According to DFT (r2SCAN), the (100) surface of IrO₂ (iridium oxide) in P4₂/mnm, no. 136 (6.7 Å thick layer) (remark: doubtful: it includes the strain energy of another functional's geometry) has a surface energy σ of 2.34 J/m2. According to DFT (r2SCAN), the (001) surface of Ti5C4O in Immm (15.2 Å film) has a surface energy σ of 3.56 J/m2. At the hybrid DFT (HSE06) level, the (101) surface of MoNbN in P4/nmm, no. 129 (11.4 Å thick layer) (remark: doubtful: it includes the strain energy of another functional's geometry) shows a surface energy σ of 3.49 J/m2. At the hybrid DFT (HSE06) level, the (11-20) surface of TaNbInC in P-6m2 (4.7 Å film) (remark: doubtful: it includes the strain energy of another functional's geometry) shows a surface energy σ of 2.34 J/m2. According to PET-OMAD-S (machine-learned potential), the (100) surface of InAg in P2₁/m, no. 11 (13.0 Å thick layer) has a surface energy σ of 0.58 J/m2. According to DFT-PBEsol, the (110) surface of ordered In₀.₅Ga₀.₅Bi in I4̄2d, no. 122 (4.6 Å thick layer) has a surface energy σ of 0.32 J/m2. At the HISS level, the (010) surface of NiCoZr₂ in P2₁/m, no. 11 (8.0 Å thick layer) (remark: doubtful: it includes the strain energy of another functional's geometry) shows a surface energy σ of 2.08 J/m2. At the PET-OMat-S (machine-learned potential) level, the (100) surface of Ga₆PAs₅ in C2, no. 5 (17.9 Å thick layer) shows a surface energy σ of 0.55 J/m2. According to r2SCAN+D4, the (112̄0) surface of Cs₃F₂Cl in P3̄m1, no. 164 (11.0 Å thick layer) has a surface energy σ of 0.26 J/m2. According to DFT (LDA), the (101̄0) surface of Sc₃O in R3̄c, no. 167 (4.8 Å thick layer) (remark: doubtful: it includes the strain energy of another functional's geometry) has a surface energy σ of 1.50 J/m2. According to DFT (r2SCAN), the (110) surface of Ca2PdIn in P4/mmm (5.0 Å film) has a surface energy σ of 0.63 J/m2. According to r2SCAN+SOC, the (112̄0) surface of Al₄PAsSb₂ in P3m1, no. 156 (6.2 Å thick layer) (remark: doubtful: it includes the strain energy of another functional's geometry) has a surface energy σ of 0.64 J/m2.